{"compound": "the gas-phase reaction Si(CH3)2(N(CH3)2)2 + HOSiH2OSiH2OH → Si(CH3)2(N(CH3)2)(OSiH2OSiH2OH) + HN(CH3)2", "system": "second reactant: a molecular model of a pair of neighbouring silanols; surface modeled: silica", "method": "ωB97X-D3(BJ)", "Mayer's bond order for the new hydrogen-nitrogen bond in the second-listed product": 0.98}